Simulation summary

CoNi$_{2}$CuPt in C2; DFT (PBEsol); density of states within about 0.4 eV of the Fermi level 1.210 states/eV per atom; spin polarisation near the Fermi level -52.40 %; largest spin moment on one atom 1.753 μB; energy of mixing from CoNi2Cu2 and CoNi2Pt2 in the Imm2 structure -13.16 meV/atom
NiCo$_{2}$Te$_{4}$ in I4$_{1}$/amd, neutral Ni-on-Co antisite defect (NiCo), simulation box of 28 atoms; DFT-LDA; density of states within about 0.4 eV of the Fermi level 0.474 states/eV per atom
Sc3CoIn2 in P4/mmm, neutral In vacancy, 24-atom cell; r2SCAN meta-GGA; density of states within about 0.4 eV of the Fermi level 0.469 states/eV per atom; spin polarisation near the Fermi level -2.07 %; net spin moment of the cell 1.846 μB; largest spin moment on one atom 1.591 μB
WSn$_{3}$S$_{4}$Se$_{4}$ in R3m; r2SCAN meta-GGA; density of states within about 0.4 eV of the Fermi level 0.396 states/eV per atom
Au$_{4}$AgCu$_{2}$Sn$_{5}$ in P3m1; DFT (PBEsol); density of states within about 0.4 eV of the Fermi level 0.378 states/eV per atom
CaNi$_{4}$O$_{8}$ in R$\bar{3}$m, Sb substituting for Ni (SbNi) (site 1 of 2), 25% Sb-doped; DFT (PBEsol); density of states within about 0.4 eV of the Fermi level 0.210 states/eV per atom; spin polarisation near the Fermi level 43.63 %; net spin moment of the cell 3 μB; largest spin moment on one atom 0.712 μB
Ti$_{3}$TaC in C2/m; HSE06 hybrid DFT; density of states within about 0.4 eV of the Fermi level 0.649 states/eV per atom
Cu3AsS4 in P-43m, Ti substituting for Cu, 1 in 12; HSE06 hybrid DFT; density of states within about 0.4 eV of the Fermi level 0.174 states/eV per atom